Computed values

Calculations on a C atom (bonded to 3 H and N; C-N 1.45 Å; one of 3 alike) of intact adsorbed Hf(NEtMe)4 on dehydrated a-SiO2 (strained, exposed Si sites, 1.4 free OH nm⁻²) (coverage 0.69 × 10¹⁴ cm⁻²) with r²SCAN ΔSCF on r²SCAN+rVV10 geometries (remark: not checked against measurements; one small patch, and a learned potential made the glass; the surface is metastable, as it has a lower form; at best metastable, as a reacted form is lower) yield a core-level C 1s binding-energy shift (relative to C bonded to 3 H and N in gaseous Hf(NEtMe)4) of 0.32 eV, an initial-state part of the C 1s shift (relative to C bonded to 3 H and N in gaseous Hf(NEtMe)4) of 0.88 eV and a final-state (screening) part of the C 1s shift (relative to C bonded to 3 H and N in gaseous Hf(NEtMe)4) of -0.56 eV.
Calculations on a C atom (bonded to 3 H and Zn; one of 2 alike) of intact adsorbed ZnMe2 on hydroxylated α-Al2O3(0001), with 15.3 bridging OH per nm² (coverage 0.73 per nm²) with r²SCAN ΔSCF on r²SCAN+rVV10 geometries (remark: not checked against measurements) yield a core-level C 1s binding-energy shift (relative to C bonded to 3 H and Zn in gaseous ZnMe2) of -1.62 eV, an initial-state part of the C 1s shift (relative to C bonded to 3 H and Zn in gaseous ZnMe2) of -0.64 eV and a final-state (screening) part of the C 1s shift (relative to C bonded to 3 H and Zn in gaseous ZnMe2) of -0.98 eV.
With PBEsol ΔSCF on r²SCAN+rVV10 geometries, we obtain for a C atom (in C2H5; bonded to 3 H and C) of the adsorbed product of the step ZnEt2 → ZnEt* + Et* on Ru(0001) surface with a 1/4 ML p(2×2) oxygen adlayer in hcp hollow sites (coverage 0.99 × 10¹⁴ cm⁻²) (remark: not checked against measurements; the product may have lower forms) a core-level C 1s binding-energy shift (relative to C bonded to 3 H and C in gaseous ZnEt2, after adding the adsorbate-free surface's work function) of -0.79 eV.
Calculations on a C atom (bonded to 3 H and Si; one of 6 alike) of intact adsorbed SiMe3(NHSiMe3) on surface-hydroxylated m-HfO2(-111) (2.3 OH_t and 2.3 OH_br per nm²) (coverage 0.76 × 10¹⁴ cm⁻²) with PBEsol ΔSCF on r²SCAN+rVV10 geometries (remark: not checked against measurements) yield a core-level C 1s binding-energy shift (relative to C bonded to 3 H and Si in gaseous SiMe3(NHSiMe3)) of -0.25 eV.
With HSE06 ΔSCF on r²SCAN+rVV10 geometries, we obtain for a C atom (bonded to H and 2 C; one of 2 alike) of intact adsorbed benzotriazole on unpassivated silicon (100) in the p(2×2) tilted-dimer structure (coverage 0.85 × 10¹⁴ cm⁻²) (remark: not checked against measurements; less sure, as electrons probably drifted into a level that the hole pulls down) a core-level C 1s binding-energy shift (relative to C bonded to H and 2 C in gaseous benzotriazole, 1.38 and 1.39 Å from its heavy neighbours) of -0.57 eV.